{"compound": "GaAl₂As₃", "space_group": "Cc", "system": "substitutional oxygen on the arsenic site, 4a site (0.37, 0.25, 0.63), most favorable growth conditions for the defect", "method": "r2SCAN with HSE06 band edges", "remark": "further charges may be stable", "formation energy with Fermi level at valence band top (charge +1) [eV]": 1.69, "formation energy with Fermi level at valence band top (charge 0) [eV]": 2.90, "formation energy with Fermi level at valence band top (charge -1) [eV]": 4.07}